optB86b-vdW gives orthorhombic MoPt$_{4}$Zr [Pmmm] (remark: doubtful: it includes the strain energy of another functional's geometry) an E$_{form}$ of -0.7 eV/atom.
PET-OMat-S (machine-learned potential) gives KSrBi [F-43m] a wavenumber of the lowest-lying optical phonon at the Brillouin zone centre (negative if imaginary) of 86.65 cm⁻¹, a lattice thermal conductivity (κ$_{xx}$ + κ$_{yy}$ + κ$_{zz}$)/3 at 300 K of 1.821 W/(m K) and an isotopically pure lattice thermal conductivity κ$_{pure}$ at 300 K, averaged over x, y and z of 1.825 W/(m K).
In experiments on Ti (P6/mmm), a = 4.625, c = 2.813 Å (ω). In experiments on Ti (α (hcp), P63/mmc), the density is 4.54 g/cm³ (293 K). r²SCAN predicts that omega-titanium has a lattice parameter along the a axis of 4.568 Å, a c-axis length of 2.825 Å, a D$_{calc}$ of 4.672 g/cc, a mean nearest-neighbour distance of 2.700 Å, a min. Ti–1NN distance of 2.637 Å and a first-shell Ti bond distance (max.) of 2.992 Å.
PBEsol gives monoclinic BeSTeZn [Cm] a V/N of 20 Å³/atom.
r2SCAN+D3(BJ) predicts that trigonal ordered Hf$_{0.75}$Zr$_{0.25}$S$_{2}$ [P$\bar{3}$m1] has an E$_{form}$ of -1.9 eV/atom.
r²SCAN predicts that trigonal CdCl$_{6}$CsTl [P312] (+1.5% equibiaxial strain in (0001), other strain components zero) has an ε(0) of 7.
PBEsol gives rhombohedral Cu$_{3}$S$_{2}$ [R32] an E$_{form}$ of -0.2 eV/atom.
HSE06 predicts that monoclinic CdHgSeTe$_{3}$Zn$_{2}$ [Cm] ((001) biaxial strain, ε = -1%) has a first-shell Te bond distance (max.) of 2.816 Å and an ε$_{⊥}$ (normal to the (001) plane) of 1.187 %.
HSE06 predicts that tetragonal MoNb$_{3}$Ru$_{2}$ [P4/mmm] has a wavenumber of the lowest-lying optical phonon at the Brillouin zone centre (negative if imaginary) of 97.45 cm⁻¹.
PBEsol predicts that Bi4O7 [P-1] (+1.5% biaxial strain in the (100) plane) has a wavenumber of the lowest-lying optical phonon at the Brillouin zone centre (negative if imaginary) of 45.25 cm⁻¹.
PBEsol gives orthorhombic ordered W$_{0.5}$Mo$_{0.5}$Si [Imm2] (in the unit cell of WTiSi$_{2}$) an electronic density of states near the Fermi level (within about 0.2 eV) of 0.774 states/eV per atom, an average band velocity magnitude at E$_{F}$ of 4.980 10⁵ m/s, an unscreened plasma energy averaged over polarisation directions of 6.499 eV and a direction-averaged resistivity scaling figure of merit (ρ$_{0λ}$) of 6.719 10⁻¹⁶ Ω m².
revPBE0 predicts that CdB2TiO6 [R-3] has a computed minimum direct band gap of 5.412 eV, a G$_{Hill}$ of 64.58 GPa, a Young's modulus E in the Hill approximation of 168.4 GPa, an elastic constant C$_{11}$ of 319.2 GPa, an elastic constant C$_{12}$ of 111.0 GPa and an elastic constant C$_{13}$ of 87.43 GPa.